Simulation summary

[r²SCAN+rVV10] NaRbH2 (#129): ΔEf = -0.3 eV atom⁻¹
[HSE06] CsY(CO3)2 (R-3m): ΔEf = -2.2 eV atom⁻¹
[r2SCAN] HfZrSeS5 (Pm): ΔEf = -1.4 eV atom⁻¹
[r²SCAN+rVV10] AuNaTe (#62): ΔEf = -0.6 eV atom⁻¹
[r²SCAN+rVV10] ScCsH4 (#123): ΔEf = -0.4 eV atom⁻¹
[r2SCAN] InPd4LiGe (#123): ΔEf = -0.6 eV atom⁻¹
[r2SCAN] Ru2NaP2 (#139): ΔEf = -0.7 eV atom⁻¹
[r2SCAN] CuS2 (#58): ΔEf = -0.2 eV atom⁻¹
[r2SCAN] CsTlN2O6 (#25): ΔEf = -0.8 eV atom⁻¹
[r²SCAN+rVV10] CuTlTe2 (#122): ΔEf = -0.1 eV atom⁻¹ [observed: CuTlTe2 (phase not stated): formation enthalpy = -72.6 kJ/mol (298 K, EMF)]
[r2SCAN] LaC8 (P6/mmm): ΔEf = -0.1 eV atom⁻¹
[r2SCAN] PtKGe (#62): ΔEf = -0.3 eV atom⁻¹
[r2SCAN] ScAu2LuO4 (#10): ΔEf = -2.4 eV atom⁻¹
[r2SCAN] TaP (#194): ΔEf = -0.9 eV atom⁻¹
[r2SCAN] CaPdHg2In2 (Pmma): ΔEf = -0.4 eV atom⁻¹
[r2SCAN] Ga2GeS (#122): ΔEf = -0.4 eV atom⁻¹
[HSE06+D3] ScHTeS (#36): ΔEf = -1.1 eV atom⁻¹
[r2SCAN] BeTiC (#187): ΔEf = -0.7 eV atom⁻¹
[r²SCAN+rVV10] Zn2Sr2Rb2Te7 (#12): ΔEf = -1.1 eV atom⁻¹
[r2SCAN] In4As2Se3 (#1): ΔEf = -0.6 eV atom⁻¹
[r2SCAN] RbGeCl3 (#160): ΔEf = -1.5 eV atom⁻¹
[PBE] ZrHCl (R-3m): ΔEf = -1.1 eV atom⁻¹
[r2SCAN] Cs2ZrF6 (P-3m1): ΔEf = -3.7 eV atom⁻¹
[rev-vdW-DF2] SnIn3PSe3 (#156): ΔEf = -0.3 eV atom⁻¹